Simulation summary

## SbTiZr in #62
r²SCAN results
average atomic basin volume of zirconium from Bader analysis: 17.6 Å^3
average atomic basin volume of titanium from Bader analysis: 14.2 Å^3
average atomic basin volume of antimony from Bader analysis: 30.3 Å^3

## MnCo10B3 in Fm-3m
r²SCAN results
average atomic basin volume of manganese from Bader analysis: 10.6 Å^3
average atomic basin volume of cobalt from Bader analysis: 10.6 Å^3
average atomic basin volume of boron from Bader analysis: 7.5 Å^3

## BaSbBr in P21/m
r2SCAN+rVV10 results
average atomic basin volume of barium from Bader analysis: 27.4 Å^3
average atomic basin volume of antimony from Bader analysis: 36.9 Å^3
average atomic basin volume of bromine from Bader analysis: 37.2 Å^3

## ordered Mg0.5Cd0.5S in #115
r²SCAN results
average atomic basin volume of magnesium from Bader analysis: 6.4 Å^3
average atomic basin volume of cadmium from Bader analysis: 20.6 Å^3
average atomic basin volume of sulfur from Bader analysis: 34.5 Å^3

## Ag4Al2Mg3 in #12
r²SCAN results
average atomic basin volume of magnesium from Bader analysis: 6.3 Å^3
average atomic basin volume of silver from Bader analysis: 27.9 Å^3
average atomic basin volume of aluminum from Bader analysis: 15.3 Å^3

## BiGa2Zn2 in #139
r²SCAN results
average atomic basin volume of zinc from Bader analysis: 16.3 Å^3
average atomic basin volume of gallium from Bader analysis: 18.2 Å^3
average atomic basin volume of bismuth from Bader analysis: 28.5 Å^3

## C12H16Cl3Cu3N4 in #2
r2SCAN+rVV10 results
average atomic basin volume of nitrogen from Bader analysis: 12.9 Å^3
average atomic basin volume of hydrogen from Bader analysis: 6.0 Å^3
average atomic basin volume of copper from Bader analysis: 13.8 Å^3
average atomic basin volume of carbon from Bader analysis: 9.3 Å^3
average atomic basin volume of chlorine from Bader analysis: 29.4 Å^3

## Ag2MgSb in #123
r²SCAN results
average atomic basin volume of magnesium from Bader analysis: 6.4 Å^3
average atomic basin volume of silver from Bader analysis: 21.6 Å^3
average atomic basin volume of antimony from Bader analysis: 29.9 Å^3

## KF in Pm-3m
r²SCAN results
average atomic basin volume of potassium from Bader analysis: 16.8 Å^3
average atomic basin volume of fluorine from Bader analysis: 15.4 Å^3

## pyrargyrite (Ag3SbS3) in R3c
r²SCAN results
average atomic basin volume of silver from Bader analysis: 21.2 Å^3
average atomic basin volume of antimony from Bader analysis: 24.6 Å^3
average atomic basin volume of sulfur from Bader analysis: 23.9 Å^3

## O6PuTlV in #5
r2SCAN+U results
average atomic basin volume of thallium from Bader analysis: 31.7 Å^3
average atomic basin volume of plutonium from Bader analysis: 15.4 Å^3
average atomic basin volume of vanadium from Bader analysis: 7.5 Å^3
average atomic basin volume of oxygen from Bader analysis: 17.6 Å^3

## ScCoPtAl in F-43m
r²SCAN results
average atomic basin volume of scandium from Bader analysis: 9.4 Å^3
average atomic basin volume of cobalt from Bader analysis: 15.8 Å^3
average atomic basin volume of platinum from Bader analysis: 26.8 Å^3
average atomic basin volume of aluminum from Bader analysis: 7.6 Å^3

## FeMgO6Pb2 in #146
r2SCAN+U results
average atomic basin volume of lead from Bader analysis: 15.8 Å^3
average atomic basin volume of magnesium from Bader analysis: 4.8 Å^3
average atomic basin volume of iron from Bader analysis: 7.8 Å^3
average atomic basin volume of oxygen from Bader analysis: 13.2 Å^3

## Ge4La2PtRh in #38
r²SCAN results
average atomic basin volume of lanthanum from Bader analysis: 22.1 Å^3
average atomic basin volume of rhodium from Bader analysis: 20.1 Å^3
average atomic basin volume of platinum from Bader analysis: 23.3 Å^3
average atomic basin volume of germanium from Bader analysis: 19.9 Å^3

## Co3ScZr2 in #164
r²SCAN results
average atomic basin volume of scandium from Bader analysis: 10.6 Å^3
average atomic basin volume of zirconium from Bader analysis: 14.5 Å^3
average atomic basin volume of cobalt from Bader analysis: 19.2 Å^3

## AlMn2Ti in #123
r²SCAN results
average atomic basin volume of manganese from Bader analysis: 16.9 Å^3
average atomic basin volume of titanium from Bader analysis: 11.1 Å^3
average atomic basin volume of aluminum from Bader analysis: 14.0 Å^3

## C13H18N4O2S in P-1
r2SCAN+rVV10 results
average atomic basin volume of carbon from Bader analysis: 9.3 Å^3
average atomic basin volume of hydrogen from Bader analysis: 5.8 Å^3
average atomic basin volume of oxygen from Bader analysis: 15.7 Å^3
average atomic basin volume of nitrogen from Bader analysis: 15.7 Å^3
average atomic basin volume of sulfur from Bader analysis: 32.0 Å^3

## CrPd3Ti4 in #123
r²SCAN results
average atomic basin volume of titanium from Bader analysis: 10.9 Å^3
average atomic basin volume of chromium from Bader analysis: 16.6 Å^3
average atomic basin volume of palladium from Bader analysis: 20.7 Å^3

## Al2FeRu in #123
r²SCAN results
average atomic basin volume of iron from Bader analysis: 16.4 Å^3
average atomic basin volume of ruthenium from Bader analysis: 23.4 Å^3
average atomic basin volume of aluminum from Bader analysis: 5.8 Å^3

## La5Pb3Se in P63/mcm
r²SCAN results
average atomic basin volume of lanthanum from Bader analysis: 26.2 Å^3
average atomic basin volume of lead from Bader analysis: 45.3 Å^3
average atomic basin volume of selenium from Bader analysis: 29.0 Å^3

## CrF6MgTl in #46
r2SCAN+U results
average atomic basin volume of thallium from Bader analysis: 33.6 Å^3
average atomic basin volume of magnesium from Bader analysis: 4.4 Å^3
average atomic basin volume of chromium from Bader analysis: 7.4 Å^3
average atomic basin volume of fluorine from Bader analysis: 14.6 Å^3

## Sr3Al2O5Cl2 in P212121
r²SCAN results
average atomic basin volume of strontium from Bader analysis: 17.8 Å^3
average atomic basin volume of aluminum from Bader analysis: 3.5 Å^3
average atomic basin volume of oxygen from Bader analysis: 17.4 Å^3
average atomic basin volume of chlorine from Bader analysis: 30.7 Å^3

## BiGd3O14Sn4 in #166
r²SCAN results
average atomic basin volume of gadolinium from Bader analysis: 14.5 Å^3
average atomic basin volume of bismuth from Bader analysis: 17.2 Å^3
average atomic basin volume of tin from Bader analysis: 10.0 Å^3
average atomic basin volume of oxygen from Bader analysis: 13.5 Å^3

## P3SSc4 in #221
r²SCAN results
average atomic basin volume of scandium from Bader analysis: 10.5 Å^3
average atomic basin volume of phosphorus from Bader analysis: 27.0 Å^3
average atomic basin volume of sulfur from Bader analysis: 24.7 Å^3